1. potassium hexafluoroarsenate(11-20) surface in R-3m, 15.0 Å thick film: DFT-HSE06 mean distance to the nearest neighbour 1.879 Å, distance between the film's outermost nuclei 13.85 Å, shortest distance between two atoms 1.720 Å
2. ZrSrPI(11-20) surface in R3m, 8.1 Å thick film: DFT-HSE06 (remark: doubtful) ionization energy 2.37 eV
3. alpha-tantalum hemicarbide, Ru_Ta, 1/18 substitution: DFT-HSE06 density of states within about 0.4 eV of the Fermi level 0.244 states/eV per atom
4. La2Ir2Pt2P3 (lanthanum iridium platinum phosphide) in I-4m2, (100) facet, 8.2 Å thick film: SOGGA (remark: doubtful: it includes the strain energy of another functional's geometry) surface energy 1.75 J/m2
5. intermetallic MgYbGa4 in P-6m2, Sr_Yb, 1/6 substitution: DFT-HSE06 (remark: doubtful: it includes the strain energy of another functional's geometry) substitution energy 0.33 eV
6. SrMnSb2 (strontium manganese antimonide) in P4/nmm, (101) facet, 4.1 Å thick film: HSEsol (remark: not the ground state) density of states within about 0.2 eV of the Fermi level 0.340 states/eV per atom, spin polarisation near the Fermi level -68.74 %, largest spin moment on one atom 4.404 μB
7. intermetallic Pd2Ga2Al(0001) surface in P-3m1, 10.3 Å thick film: optPBE-vdW work function 4.48 eV
8. Mg2ScNi9 in R-3m, Cd substituting for Mg, 1 in 6: DFT (LDA) density of states within about 0.4 eV of the Fermi level 1.103 states/eV per atom, spin polarisation near the Fermi level -8.30 %, net spin moment of the cell 2.853 μB, largest spin moment on one atom 0.126 μB
9. Ga2InP2Sb in Imm2: SevenNet-0 (machine-learned potential) lowest optical phonon at the zone centre (negative if imaginary) 50.61 cm⁻¹
10. Ti3Fe2Al in P4/mmm, neutral Fe-on-Ti antisite (13-fold site), 24-atom cell, from the pure elements: vdW-DF-C09 (remark: doubtful: it includes the strain energy of another functional's geometry) defect formation energy 1.04 eV
11. AlGaPAs in P3m1, Si_P, 1/9 substitution: mTASK theoretical widest gap near the Fermi level 1.989 eV, theoretical gap between filled and empty levels 0.000 eV
12. ReW2S3Se3 in Cm: MS-B86bl theoretical band gap 0.00 eV
13. MgP2 (magnesium phosphide) in Pna2_1: RS-DDH theoretical widest gap near the Fermi level 2.174 eV, theoretical gap between filled and empty levels 2.174 eV
14. ordered Hf0.5Zr0.5Ga(110) surface in I4_1md, 5.4 Å thick film: DFT-r2SCAN density of states within about 0.2 eV of the Fermi level 0.780 states/eV per atom
15. PuNTe in P4/nmm, neutral V_Pu, 24-atom supercell: rVV10 density of states within about 0.4 eV of the Fermi level 1.341 states/eV per atom, spin polarisation near the Fermi level 52.10 %, net spin moment of the cell 23.73 μB, largest spin moment on one atom 3.441 μB
16. CaYAl2Si2 (calcium yttrium aluminum silicide) in C2/m: DFT-r2SCAN density of states within about 0.4 eV of the Fermi level 0.366 states/eV per atom, shear modulus (Hill average) 52.03 GPa, Young's modulus (Hill average) 125.6 GPa, Poisson's ratio (Hill average) 0.207, longitudinal speed of sound in a polycrystal 6.720 km/s, transverse speed of sound in a polycrystal 4.086 km/s
17. intermetallic Y2Au2Bi(100) surface in P4/mbm, 3.9 Å thick film: DFT-r2SCAN mean distance to the nearest neighbour 3.007 Å, distance between the film's outermost nuclei 3.139 Å, shortest distance between two atoms 2.997 Å
18. pyrite-type GeN2, Cd_Ge, 1/8 substitution: DFT-r2SCAN lattice constant a 4.761 Å, mean distance from the doped site to its 6 nearest neighbours 2.200 Å, change in volume per atom 5.098 %
19. Ga3In3STe5, neutral Te_S in a sheet, 60 atoms per supercell, pure elements as reference: DFT-PBEsol defect formation energy 0.44 eV
20. intermetallic BaGa2Al4(110) surface in Cmmm, 8.6 Å thick film: r2SCAN+D3(BJ) (remark: doubtful) density of states within about 0.2 eV of the Fermi level 0.344 states/eV per atom
21. CaLaN4 (calcium lanthanum nitride) in C2, Hf_Ca, 1/4 substitution: r2SCAN+D3(BJ) density of states within about 0.4 eV of the Fermi level 0.477 states/eV per atom
22. K2O6ICl in Pm: MACE-MPA-0 (machine-learned potential) (remark: doubtful: the cell and its end members may not have kept one structure) energy of mixing from KO3Cl and KO3I in the P21/m structure 7.017 meV/atom
23. Sc2PbHfO6 in R3, Mg substituting for Sc (site 2 of 2), 1 in 8: TM theoretical widest gap near the Fermi level 2.755 eV, theoretical gap between filled and empty levels 0.114 eV
24. intermetallic Sc3RhGa2(110) surface in P4/mmm, 7.0 Å thick film: DFT-HSE06 density of states within about 0.2 eV of the Fermi level 0.612 states/eV per atom
25. intermetallic Sc4PdNi3 in R-3m: DFT-HSE06 theoretical band gap 0.00 eV
26. intermetallic Ni4Zn in R-3m: DFT-r2SCAN (remark: doubtful) net moment 0.47 μB/atom
27. intermetallic MgRuNiGa(110) surface in F-43m, 8.4 Å thick film: HISS theoretical band gap 0.00 eV
28. CoAgCu2 in R3m, (11-20) surface, 6.5 Å film: PET-OMat-S (machine-learned potential) surface energy 1.27 J/m2
29. GaIn5As2Sb4(100) surface in C2, 6.7 Å thick film: r2SCAN+D3(BJ)-ATM ionization energy 4.91 eV
30. Au3In3Sb (gold indium antimonide) in R-3: MACE-MPA-0 (machine-learned potential) elastic constant C44 9.32 GPa, Poisson's ratio (Hill average) 0.436, longitudinal speed of sound in a polycrystal 2.428 km/s, transverse speed of sound in a polycrystal 0.816 km/s, elastic Debye temperature 93.90 K
31. NbRhSi (niobium rhodium silicide) in Pnma: DFT-r2SCAN density of states within about 0.4 eV of the Fermi level 0.371 states/eV per atom
32. KNiIrCl6 (potassium nickel iridium chloride) in P312: DFT-PBEsol largest spin moment on one atom 1.403 μB